{"formula": "SnInCu", "sg": "#131", "case": "(101) surface plane, 7.3 Å thick", "xc": "r2SCAN+SOC", "remark": "doubtful: it includes the strain energy of another functional's geometry", "surface energy [J/m2]": 0.64}
{"formula": "Al2Ag6La", "sg": "#123", "xc": "OFR2", "density of states within about 0.4 eV of the Fermi level [states/eV per atom]": 0.424}
{"formula": "potassium niobate", "sg": "#6", "case": "point defect Zr_K, 1 in every 6 substituted", "xc": "rVV10", "remark": "doubtful: it includes the strain energy of another functional's geometry", "substitution energy [eV]": 0.39}
{"formula": "YPd7Si2", "sg": "I4/mmm", "case": "neutral O interstitial, 30-atom cell, from the pure elements", "xc": "DFT-r2SCAN", "formation energy [eV]": 0.05}
{"formula": "Zn3CdS3Te", "sg": "#8", "case": "(010) surface plane, 7.9 Å thick", "xc": "PET-MAD-S 1.6+D3(BJ) (machine-learned potential)", "surface energy [J/m2]": 0.37}
{"formula": "GaNiV", "sg": "#187", "case": "point defect Pb_Ga, 1 in every 12 substituted", "xc": "vdW-DF-C09", "density of states within about 0.4 eV of the Fermi level [states/eV per atom]": 1.025}
{"formula": "Hf2La2O5Se2", "sg": "#139", "case": "(101) surface plane, 12.0 Å thick", "xc": "DFT-r2SCAN", "electron affinity [eV]": 2.09}
{"formula": "AlCoY3S7", "sg": "#173", "xc": "DFT-PBEsol", "lattice constant a [Å]": 9.367, "lattice constant c [Å]": 6.074}
{"formula": "In3Pt2Ca3", "sg": "#189", "xc": "r2SCAN+SOC", "volume [Å³/atom]": 24.5}
{"formula": "ZnCd4S4Se", "sg": "#44", "case": "(010) surface plane, 4.1 Å thick", "xc": "r2SCAN+D3(BJ)", "surface energy [J/m2]": 0.49}
{"formula": "ThPtAl", "sg": "P-62m", "case": "(10-10) surface, 6.2 Å film", "xc": "DFT-r2SCAN", "work function [eV]": 2.83}
{"formula": "Pd3In", "sg": "Pm-3m", "case": "Sn substituting for In, 1 in 8", "xc": "DFT (LDA)", "density of states within about 0.4 eV of the Fermi level [states/eV per atom]": 0.756}
{"formula": "LiCu3MnSe4", "sg": "P-43m", "case": "Bi substituting for Mn, 1 in 4", "xc": "DFT (LDA)", "density of states within about 0.4 eV of the Fermi level [states/eV per atom]": 0.439, "spin polarisation near the Fermi level [%]": 67.97, "net spin moment of the cell [μB]": 8.208, "largest spin moment on one atom [μB]": 3.066}
{"formula": "RhRuTe4", "sg": "#14", "case": "(001) surface plane, 12.8 Å thick", "xc": "DFT-r2SCAN", "surface energy [J/m2]": 0.62}
{"formula": "Y6Sb5Se", "sg": "#12", "case": "(010) surface plane, 12.8 Å thick", "xc": "r2SCAN+SOC", "computed band gap [eV]": 0.00}
{"formula": "Ni4Sc3Ge4", "sg": "#71", "case": "point defect As_Ge (9-fold site), 1 in every 12 substituted", "xc": "DFT-r2SCAN", "lattice constant a [Å]": 3.891, "lattice constant b [Å]": 6.567, "lattice constant c [Å]": 12.83, "mean distance from the doped site to its 9 nearest neighbours [Å]": 2.710, "change in volume per atom [%]": -0.139}
{"formula": "InAu2Ni", "sg": "#123", "xc": "vdW-DF3-opt2", "density of states within about 0.4 eV of the Fermi level [states/eV per atom]": 0.472}
{"formula": "NiZrSi2", "sg": "#63", "xc": "BEEF-vdW", "remark": "doubtful: it includes the strain energy of another functional's geometry", "formation energy [eV/atom]": -0.71}
{"formula": "Ta2Pd4Au3", "sg": "C2/m", "case": "(100) surface, 8.4 Å film", "xc": "DFT (LDA)", "remark": "doubtful: it includes the strain energy of another functional's geometry", "surface energy [J/m2]": 2.66}
{"formula": "ZnFe4Ta", "sg": "#216", "case": "point defect N_i^{0}, 24 atoms/cell", "xc": "OFR2", "density of states within about 0.4 eV of the Fermi level [states/eV per atom]": 0.699, "spin polarisation near the Fermi level [%]": -6.41, "net spin moment of the cell [μB]": 24, "largest spin moment on one atom [μB]": 1.975}
{"formula": "PtHfS4", "sg": "#12", "xc": "DFT (LDA)", "formation energy [eV/atom]": -1.17}
{"formula": "Cs3BAs2", "sg": "C2/c", "case": "(110) surface, 6.7 Å film", "xc": "r2SCAN+SOC", "remark": "doubtful: it includes the strain energy of another functional's geometry", "surface energy [J/m2]": 0.19}
{"formula": "HfTa2WC4", "sg": "Cm", "xc": "DFT-r2SCAN", "bulk modulus [GPa]": 323}
{"formula": "ZrGe", "sg": "Pnma", "case": "(110) surface, 3.4 Å film", "xc": "BEEF-vdW", "remark": "doubtful: it includes the strain energy of another functional's geometry", "surface energy [J/m2]": 1.54}